According to optB86b-vdW, Pb4S3Se (P2/c, no. 13) (remark: doubtful: it includes the strain energy of another functional's geometry) has an energy difference ΔE with respect to the I4/mmm ordered configuration of -3.243 meV atom⁻¹. At the DFT-LDA level, ZnCd2F2Br4 (Immm, no. 71) shows an energy difference ΔE with respect to the I4/mmm ordered configuration of -51.69 meV atom⁻¹. According to SevenNet-l3i5 (machine-learned potential), Ta3NbC4 (Cmmm, no. 65) has an energy difference ΔE with respect to the I4/mmm ordered configuration of 0.640 meV atom⁻¹. According to DFT (PBE), SnCd2F6 (Cmcm, no. 63) has an energy difference ΔE with respect to the I4/mmm ordered configuration of -3.021 meV atom⁻¹. According to GFN1-xTB (tight binding), Co2NiSi6 (Cmcm, no. 63) has an energy difference ΔE with respect to the I4/mmm ordered configuration of -1.744 meV atom⁻¹. According to vdW-DF-cx, YSc2AlN4 (Cmme, no. 67) (remark: doubtful: it includes the strain energy of another functional's geometry) has an energy difference ΔE with respect to the I4/mmm ordered configuration of 25.47 meV atom⁻¹. According to LAK, FeNi2 (Cmmm, no. 65) (remark: doubtful: it includes the strain energy of another functional's geometry) has an energy difference ΔE with respect to the I4/mmm ordered configuration of -48.17 meV atom⁻¹. At the DFT (PBE) level, PtPd2 (Cmcm, no. 63) shows an energy difference ΔE with respect to the I4/mmm ordered configuration of -4.981 meV atom⁻¹.